## Y8CN3 in R-3m, (01-15) surface
r²SCAN results
surface energy: 1.11 J/m2

## Y4TaN5 in I4, (130) facet
r²SCAN results
surface energy: 1.20 J/m2

## Y3HfN4 in Cmmm, (010) facet
r²SCAN results
surface energy: 1.27 J/m2

## TcCoAl in I4mm, (105) facet
r²SCAN results
surface energy: 2.44 J/m2

## La2ZnBi4 in P-4m2, (001) facet
r²SCAN+rVV10 results
surface energy: 0.95 J/m2

## Ba3Lu4O9 in R32, (10-17) facet
r²SCAN results
surface energy: 1.09 J/m2

## ZrCuSi2 in P4/nmm, (113) surface
r²SCAN results
surface energy: 1.64 J/m2

## Fe3Si in Fm-3m, (110) surface
r²SCAN results
surface energy: 2.13 J/m2

## Ti6Ge2C in P-3m1, (10-10) facet
r²SCAN results
surface energy: 1.88 J/m2

## LiNi4Cd8 in I4/mmm, (111) facet, spin-paired calculation
r²SCAN results
surface energy: 0.99 J/m2

## MnNi2 in I41/amd, (001) facet
r²SCAN results
surface energy: 2.11 J/m2

## ZrCuSiAs in P4/nmm, (113) facet
r²SCAN results
surface energy: 1.52 J/m2